Simulation summary

Formula  Symmetry  System  Theory  Remark  ¹⁹³Ir isotropic hyperfine coupling constant A_iso [MHz]
rutile titanium dioxide  -  iridium-on-titanium substitution, charge 0, spin 1/2, about C2h symmetry, nucleus: Ir with 6 O at 1.96 to 2.02 Å, part of the defect and with the most spin  PBEsol on HSE06 geometries  transition-metal guests' couplings missed their lab check; much of the isotropic part may be the PAW potential's error; the PAW potential made test molecules' isotropic parts too large; the orbital term is left out, and may be large; the isotropic part lacks core polarization  -42.2
monoclinic zirconia  #14  iridium-on-zirconium substitution, charge +1, spin 1, about C1 symmetry, nucleus: Ir with 6 O at 1.85 to 2.05 Å, part of the defect and with the most spin  PBEsol on HSE06 geometries  transition-metal guests' couplings missed their lab check; the ground state is unsure; much of the isotropic part may be the PAW potential's error; the PAW potential made test molecules' isotropic parts too large; the orbital term is left out, and may be large; the isotropic part lacks core polarization  -46.1